Calculated properties

## cubic ZnS (110) on zinc-blende ZnTe (110)
r2SCAN+rVV10 with HSE06 band edges results
valence offset (film less substrate): -1.38 eV
conduction offset (film less substrate): -0.01 eV

## cubic BaF₂ (111) on hexagonal BaAgSb (0001)
r2SCAN+rVV10 with HSE06 band edges results
valence offset (film less substrate): -8.06 eV
conduction offset (film less substrate): 0.42 eV

## cubic YNiBi (110) on chalcopyrite AgGaTe₂ (101)
r2SCAN+rVV10 with HSE06 band edges results
valence offset (film less substrate): 0.70 eV
conduction offset (film less substrate): -0.14 eV

## F-43m NbFeSb(110) on P63/mmc AgCoO2(10-10)
r2SCAN+rVV10 with HSE06 band edges results
valence offset (film less substrate): 1.04 eV
conduction offset (film less substrate): -0.50 eV

## P63/mmc BN(0001) on Cmce P(010)
r2SCAN+rVV10 with HSE06 band edges results
valence offset (film less substrate): -2.30 eV
conduction offset (film less substrate): 2.82 eV

## tetragonal HfO₂ (100) on tetragonal WO₃ (001)
r2SCAN+rVV10 with HSE06 band edges results
valence offset (film less substrate): 1.08 eV
conduction offset (film less substrate): 5.72 eV

## tetragonal InGaAs₂ (112) [zincblende (110)] on tetragonal AlGaAs₂ (100) [zincblende (110)], coincidence cell 3
HSE results
remark: not checked against measurements
valence offset (film less substrate): 0.39 eV
conduction offset (film less substrate): -0.79 eV

## kesterite Cu₂ZnGeTe₄ (001) on tetragonal BaHfN₂ (001)
r2SCAN+rVV10 with HSE06 band edges results
valence offset (film less substrate): 0.42 eV
conduction offset (film less substrate): -1.34 eV

## tetragonal Si₃Ge (112) [diamond structure (110)] on tetragonal InGaP₂ (112) [zincblende (110)]
r2SCAN+rVV10 results
remark: not checked against measurements
valence offset (film less substrate): 0.33 eV
conduction offset (film less substrate): -0.59 eV

## F-43m AlAs(111)A on F-43m GaP(111)B, fit 3
r2SCAN+rVV10 results
remark: not checked against measurements
valence offset (film less substrate): 0.05 eV
conduction offset (film less substrate): -0.05 eV

## tetragonal CdAs₂ (100) on rhombohedral Bi₂Se₃ (0001)
r2SCAN+rVV10 with HSE06 band edges results
valence offset (film less substrate): 0.98 eV

## F-43m CdTe(111)B on P212121 BaSiO3(001)
r2SCAN+rVV10 with HSE06 band edges results
valence offset (film less substrate): 2.26 eV
conduction offset (film less substrate): -2.91 eV